First-principles data

| Crystal | Space group | Case | Functional | Volume [Å³/atom] |
|---|---|---|---|---|
| hexagonal WS₃ | P6/mmm | at 3 gigapascals | SevenNet-0 (machine-learned potential) | 26.1 |
| Na5LiF6 | C2/m | -1.5% uniaxial strain along [100] | DFT-PBE | 12.1 |
| orthorhombic Ni₈As₆BiSb | Fmm2 | +1.5% axial strain in the [001] direction | DFT-PBE | 15.7 |
| orthorhombic Pt₂NiAg₂Cu₇ | Pmmm | at 4 gigapascals | DFT-PBEsol | 12.5 |